r²SCAN run on FeCoGe2 (space group Cmmm) finished: E_form = 0.0 eV per atom
r²SCAN run on YScO2(O2) (space group Imma) finished: E_form = -3.1 eV per atom
r2SCAN+rVV10 run on Bi2IrO7 (space group P-1, triclinic) finished: E_form = -1.0 eV per atom
r²SCAN run on D019 Fe3Ga (space group P63/mmc, hexagonal) finished: E_form = -0.1 eV per atom
r²SCAN run on InTiN2 (space group P-3m1, trigonal) finished: E_form = -0.7 eV per atom
r2SCAN+U run on V3O4 (space group C2/c, monoclinic) finished: E_form = -2.4 eV per atom
r²SCAN run on SrSnC (space group Cmce) finished: E_form = -0.5 eV per atom
r²SCAN run on NdYSc2O6 (space group P21/m, monoclinic) finished: E_form = -3.8 eV per atom